Simulation summary

optB88-vdW//rev-vdW-DF2 run on surface reaction HCOOH_ads → COOH_ads + H_ads on Rh(111) with 9.9 × 10¹⁴ cm⁻² of preadsorbed F, surface cell area 1.01 nm² (remark: not checked against measurements) finished: ΔE_rxn (species adsorbed separately) = 0.39 eV
rev-vdW-DF2 run on elementary step H2O* → OH* + H* over Mo(321) in the presence of 1.2 adsorbed PhEt molecules per nm², 1.67 nm² cell, PhEt: ethylbenzene (remark: not checked against measurements) finished: ΔE_rxn (species adsorbed separately) = -1.74 eV
r2SCAN+rVV10//rev-vdW-DF2 run on reaction Ir(cyclo[CCHCHCHCH])* → Ir* + cyclo[CCHCHCHCH]* on Al/Ir-terminated IrAl(110) precovered with 4.9 AlCl per nm², surface cell area 1.02 nm² (remark: this method puts whole depositions too far uphill; the layer rearranges into a higher form than its reference, and a lower one may exist; an adsorbed state may be short-lived) finished: ΔE_rxn (species adsorbed separately) = 0.93 eV
RPBE//rev-vdW-DF2 run on BH3* → BH2* + H* step on ruthenium(10-15) carrying 2.4 preadsorbed N,N'-dimethylacetamidinate (Me-amd) ligands per nm², 1.69 nm² cell, Me-amd: N,N'-dimethylacetamidinate (remark: not checked against measurements) finished: ΔE_rxn (species adsorbed separately) = -0.01 eV